Simulation summary

Rh(cod)Cp adsorbed on Rh(100), cod: 1,5-cyclooctadiene by detailed balance with unit sticking on rev-vdW-DF2 (remark: this method missed its lab check on binding energies) => log10 k_des(200 °C) in s⁻¹ -3.4, log10 k_des(300 °C) in s⁻¹ 0.2, log10 k_des(400 °C) in s⁻¹ 2.7
rutile TiO2 with 4 Ti replaced by V, plus 1 Ti vacancy, per 16 formula units, most stable of the configurations considered, sp. gr. C2, a ≤ b (ideal rutile axes), single domain at 0 K, cell fixed at its stress-free shape and volume by r²SCAN+rVV10 with PBEsol's Born charges and ε∞ (remark: this method missed its lab check; functionals disagree on how polar it is; the cell is polar, so this may be a frozen ferroelectric's response; undoped rutile TiO2 comes out much too soft) => avg. static dielectric constant κ 175, static dielectric constant ε0 in the a direction 189, static relative permittivity along the b axis 189, static permittivity εc 147
[Ir(SO4)(H2O)5]+ (solvent: water), octahedral, singlet, ligand bound by 1 sulfuryl O; ligand, in any protonation state: sulfate by ωB97M-V/SMD//B3LYP-D4 with no outer waters => net atomic charge of iridium from intrinsic atomic orbitals 1.37 e, SO4 ligand charge (IAO) -1.44 e, average H2O ligand charge (IAO) 0.21 e, intrinsic atomic orbital (IAO) charge of the most positive hydrogen 0.454 e
α-BeO, hydrogen–vacancy complex (H_i–V_Be), charge -1, Cs symmetry, local vibrational mode: the highest of 3, mainly a stretch of O-H by r2SCAN meta-GGA => anharmonic fundamental wavenumber without mode coupling 2992 1/cm, ν_anh(0→2) 5725 1/cm, anharmonic fundamental ν01 after H → D isotopic substitution 2228 1/cm, ν(H)/ν(D) (anharmonic) 1.343, relative anharmonic shift from the harmonic wavenumber -7.4 %
(Be, Si)-codoped GaN in the rocksalt structure (25% and 25% of cation sites, respectively), fully relaxed Ga24Be12Si12N48 supercell, one special quasi-random structure by r²SCAN+rVV10 => cell volume divided by the number of cation sites 17.39 Å^3
[Ce(HO2)(H2O)7]³⁺(aq) ⇌ [Ce(O2)(H2O)7]²⁺(aq) + H⁺(aq), ligand, in any protonation state: peroxide by PBE0-D3(BJ)/SMD//B3LYP-D4 with no outer waters and a literature proton hydration energy (remark: the same calculation in ωB97M-V/SMD missed its lab check; the method's mean absolute error on like measurements is 4.1 log units) => pK_a at 25 °C -5.1
splitting of surface-bound MoCl4 into adsorbed MoCl3 and one chlorine adatom on the silicon-terminated (112) face of tetragonal MoSi2 precovered with 5.6 iodine atoms per square nanometer, slab cell with a surface area of 1.24 nm² by harmonic transition-state theory on RPBE//rev-vdW-DF2 (remark: the surface itself rearranges; the layer rearranges into a higher form than its reference, and a lower one may exist; the barrier may be too high, as the path starts above the reactants' lowest state; the saddle has no imaginary mode on a rigid slab; the search may have missed a lower arrangement of the layer; may be too fast, as any rise to the separated fragments isn't counted; the reactant is unbound in this method, so this means little) => decadic logarithm of the forward rate coefficient in s⁻¹ at 200 °C 2.2, decadic logarithm of the forward rate coefficient in s⁻¹ at 300 °C 3.9, decadic logarithm of the forward rate coefficient in s⁻¹ at 400 °C 5.1
amorphous indium-zinc oxide (5:1 In:Zn), O atom (bonded to 3 In and 1 Zn at 2.14 to 2.44 Å), undefected host, quenched structure no. 4 by r2SCAN meta-GGA (remark: such values missed their lab check; a learned potential made the glass) => ¹⁷O C_Q 3.56 MHz, quadrupolar asymmetry parameter ηQ 0.88
reaction Ru(dmbd)(CO)3* + O* → Ru(dmbd)(CO)2* + CO2* on Ru(10-15) precovered with 5.9 O per nm², 1.69 nm² cell, dmbd: 2,3-dimethylbutadiene by optB88-vdW//rev-vdW-DF2 (remark: the same calculation in rev-vdW-DF2 missed its lab check on clean surfaces' barriers; the layer rearranges into a higher form than its reference, and a lower one may exist; the search may have missed a lower arrangement of the layer; the clean surface was searched harder than the layer; it binds differently on the clean surface; the clean surface's cell may differ in width; the clean surface's value is doubtful) => change in apparent activation energy relative to the clean surface, both measured from the gas phase 2.04 eV
dissociation of adsorbed Ir(acac)3 into adsorbed Ir(CH3C(O)CHC(CH2)O)(acac)2 and adsorbed H on Ir(100), acac: acetylacetonate by r²SCAN+rVV10//rev-vdW-DF2 (remark: the same calculation in rev-vdW-DF2 missed its lab check) => reaction barrier measured from the adsorbed reactant 0.62 eV, transition-state energy relative to the gas-phase reactant -3.30 eV
HfSi2 (hafnium silicide) in Cmcm, no. 63 by RPBE on rescaled r²SCAN geometries (remark: not checked against measurements) => area-normalised bulk conductance in the ballistic limit ([1-10] direction, 300 K) 0.250 ×10¹⁵ S/m²
the reaction HBr* → Br* + H* on Mo(321) precovered with 7.2 Br per nm², 1.11 nm² cell by rev-vdW-DF2 (remark: this method missed its lab check on clean surfaces' barriers; the saddle is mainly another motion than the bond's breaking; the clean surface's value is doubtful) => change in apparent activation energy relative to the clean surface, both measured from the gas phase 0.33 eV
sinoite (Si2N2O), chromium atom occupying a silicon lattice site (CrSi), charge -1, spin 3/2, about C1 symmetry, nucleus: O with 1 Si at 1.59 Å and 1 Cr at 1.84 Å, 1.84 Å from the atom with the most spin by HSE06 hybrid DFT => isotropic ¹⁷O hyperfine constant A_iso -0.54 MHz, ¹⁷O dipolar hyperfine coupling T (A∥ = a_iso + 2T) -2.78 MHz, ¹⁷O nuclear quadrupole coupling e²Qq/h -2.96 MHz, electric field gradient asymmetry parameter 0.18, net unpaired spin inside the atomic Voronoi polyhedron 0.061 electrons, p-projected spin magnetization within the atom's PAW sphere 0.025 electrons
polar orthorhombic (Pca21) HfO2 with Gd on 12.5% of the cation sites and compensating vacancies on 3.12% of the O sites, (111)-oriented film at +2% epitaxial strain, biaxial, one Hf28Gd4O62 special quasirandom structure, uniform switching through the Pbcm phase, oxygen ions passing through the cation planes by r²SCAN+rVV10 (remark: 4f levels left out) => transition-state cell volume normalized per cation site 34.25 Å^3, computed energy band gap (at the transition state) 3.88 eV
CH3CH(CH3)NC(CH2)NCH(CH3)CH3 adsorbed on Al/Cu-terminated η2-CuAl(001) (axes b < c < a) by optB88-vdW//rev-vdW-DF2 (remark: the same calculation in rev-vdW-DF2 missed its lab check) => ΔE_form with CH4, NH3 and H2 gases as the energy reference 4.80 eV
IrO2 in P42/mnm, Au on Ir's site by optB86b-vdW on r²SCAN geometries (remark: not checked against measurements) => defect formation energy of dissolved Au, chemical potentials fixed by bulk Au and bulk Ir 3.37 eV
Cl on O's site in amorphous In-Ga-Zn oxide (In:Ga:Zn = 2:1:2), at an O site originally bonded to Ga at 1.82 Å, In at 2.17 Å, In at 2.27 Å, In at 2.31 Å by DD-PBE0 (remark: a learned potential made the glass; not checked against measurements; one site in one model) => Fermi level, counted upwards from the conduction band minimum, at which the ion takes two electrons and parts into a neutral O vacancy and a distant ion (charge +1) 0.27 eV
GaN (gallium nitride) in P6_3mc, no. 186, N knock-on, wurtzite, coordinated by 4 Ga, 192-atom supercell at 0 K, recoil direction about 3° from [10-10] and 59° from the direction to a bonded neighbor, impact parameter 0.5 Å with the Ga atom 3.7 Å ahead, single trajectory at a recoil energy of 20.6 eV by r²SCAN molecular dynamics => potential energy relative to the perfect crystal at 26.18 fs 12.41 eV, potential energy relative to the perfect crystal at 38.98 fs 15.34 eV, potential energy relative to the perfect crystal at 59.05 fs 15.24 eV, potential energy relative to the perfect crystal at 87.85 fs 16.31 eV, potential energy relative to the perfect crystal at 130.68 fs 14.66 eV, potential energy relative to the perfect crystal at 195.51 fs 14.98 eV
first transition state in the aqueous cleavage of the Si-Si bond of SiH2-Si on an edge of a ten-atom cage cut from silicon and capped with H, as on a (100) face (a cluster model of silicon) by HF, 3 further explicit waters, etchant at 1 mol/L, associative path; at this point: Si-F forms and 2 H transfers by B3LYP-D4/C-PCM => d(Si–Si) for the bond to the leaving group 2.465 Å, imaginary-mode frequency νi (magnitude) 447 1/cm, internuclear distance of the nascent Si–F bond 1.924 Å, angle between the forming bond and the leaving-group bond 173 °
Ta4N5 (tantalum nitride) in I4/m, no. 87, iron interstitial defect (Fe_i) by PBEsol on r²SCAN geometries (remark: not checked against measurements) => dissolution energy of Fe, referenced to bulk Fe 1.96 eV
bare Ge(100), with buckled dimers (p(2×2)), band of the twist of CH2 bonded to C and N (mixed with the rock of CH3 bonded to C; 4 modes per cell) at the reacting site after the step Hf(NEtMe)4 → Hf(NEtMe)3* + NEtMe*, 1.3 nm² cell by DFT (PBEsol) (remark: not checked against measurements; another conformer than in r2SCAN+rVV10; the product may have lower forms) => IR intensity per cell with the field normal to the surface 4.4 km/mol
GaSb in F-43m, in compression along [111], other stresses relaxed by RPBE (remark: not checked against measurements; in r2SCAN an instability sets in before the peak) => ideal compressive strength σc (first local maximum in true stress) 11.7 GPa, engineering compression strain ε_peak corresponding to the peak stress 17 %
one F atom on free-standing monolayer 1H-MoS2 with two S vacancies, one in each face and as close as they can be, at the TS for diffusion through the layer by r²SCAN+rVV10 (remark: bonds of the sheet break open) => total magnetization 1 μ_B, size of the largest atomic magnetic moment antiparallel to the main moment, integrated over its PAW sphere 0.98 μ_B, μ_max (PAW sphere) 1.11 μ_B
Ta3N5 (tantalum nitride) in Cmcm, no. 63, rhenium atom occupying a tantalum lattice site (ReTa), site 8f (6 × N, mean bond length 2.09 Å) by r²SCAN with HSE06 band edges => zero-phonon line (ZPL) for hole capture at q = +1 1.38 eV, E_rel (h⁺ capture at q = +1) 0.49 eV, mean phonon energy Eph for capture of a hole by the +1 charge state 67 meV, lower bound on the Huang–Rhys factor S for hole capture in charge state +1 7.4, classical activation barrier to radiationless hole capture at a centre of charge +1 0.40 eV, FWHM at room temperature of the luminescence from hole capture by a centre of charge +1 0.46 eV
amorphous gallium-zinc oxide (1:2 Ga:Zn), Zn atom (bonded to 4 O; 2.44 Å from the defect) at interstitial H (charge -1; as a hydroxyl; nearest metals Zn at 2.4 Å, Zn at 2.4 Å, Ga at 2.5 Å, Zn at 2.9 Å and Zn at 3.1 Å) by r2SCAN meta-GGA (remark: not checked against measurements; a learned potential made the glass; metals trap two of the electrons, and in HSE06 such forms are almost never as stable as charge +1; includes a lasting rearrangement of the glass; without the cell's charged background, about 0.2 eV higher per unit of positive charge; with the core hole its sign may differ) => Zn 1s binding energy shift without final-state effects, relative to the Zn average in the defect-free film -0.08 eV, defect-induced initial-state shift in the Zn 1s binding energy of the same atom -0.06 eV
amorphous In-Ga oxide (In:Ga = 1:2), In atom (bonded to 6 O; 3.96 Å from the defect) at an O vacancy holding one H (charge +1; as H on metal; the missing O was bonded to 3 Ga; nearest metals Ga at 1.9 Å, Ga at 2.3 Å, Ga at 2.7 Å, Ga at 2.9 Å and Ga at 2.9 Å) by r2SCAN meta-GGA (remark: such values missed their lab check, which had only other elements; a learned potential made the glass) => ¹¹⁵In quadrupole coupling C_Q (eQV_zz/h) 153 MHz, quadrupolar asymmetry parameter ηQ 0.14
Si substituting for Mo at the coincidence interface of tetragonal MoSi2(110) with N-terminated wurtzite AlN(000-1), substituting on the most open Mo site, one antisite atom per 0.71 nm², matched at 4:9 surface cells, rotated by 0.1°, AlN strained by -2.8% and -3.1% by r2SCAN meta-GGA (remark: not checked against measurements; an idealized interface, with no sites tried inside the AlN) => segregation energy E_seg (zero: solute substituting in bulk MoSi2, negative: bound) -2.82 eV
2H-MoTe2 (P63/mmc) doped on the Mo site to Re/(Re + Mo) = 12.5% (1.6×10²¹ cm⁻³), bulk layered crystal, periodic neutral dopants, undoped r2SCAN+rVV10 lattice, site symmetry mm2, no SOC by TASK on r²SCAN+rVV10 geometries (remark: not checked against measurements; another form is close in energy, and other methods may prefer it) => host-core-aligned shift of the valence band maximum (VBM) with doping -0.073 eV, retained spectral weight at the valence band maximum (VBM) 95 %, proportion of the VBM wavefunction residing on Re 6.8 %, valence band edge spin splitting (minority minus majority) 0.089 eV
bilayer α-In2Se3-type In2S3 with both fourfold sides at the interface, sliding from AcBbA BcCaB to AcBbA CaAbC stacking, with -4% biaxial strain applied, stacking notation starts at the bottom, capitals mark anions by DFT-LDA (remark: not checked against measurements; a layer's own planes slip at some shifts, so it may keep its form only by symmetry; a change to the β form may be easier than sliding) => sliding barrier ΔE 14.93 meV per unit cell, areal sliding energy barrier 1.279 meV/Å²
Os in P63/mmc, Ta migration by the vacancy mechanism, on Os's site, paired with a vacancy of Os by r2SCAN meta-GGA => QTAIM (Bader) net atomic charge of Ta at the saddle point 1.52 e, magnetic moment of Ta at the transition state 0 μ_B, transition-state relaxation volume 2.5 Å^3, shortest Ta–Os separation in the transition-state geometry 2.68 Å
amorphous indium-zinc oxide (2:1 In:Zn), In atom (bonded to 5 O at 2.01 to 2.21 Å), undefected host, quenched structure no. 8 by HSE06 on r²SCAN geometries (remark: such values missed their lab check, which had only other elements; a learned potential made the glass) => ¹¹⁵In quadrupole coupling C_Q (eQV_zz/h) 406 MHz
2H-MoSe2 in P63/mmc, Fe on Mo's site by HSE06 hybrid DFT (remark: a charge may not be stable; unreliable, as a larger cell changes the relaxation energy greatly; this method missed its lab check on levels) => E_rel (h⁺ capture at q = -1) 0.09 eV, mean phonon energy Eph for capture of a hole by the -1 charge state 18 meV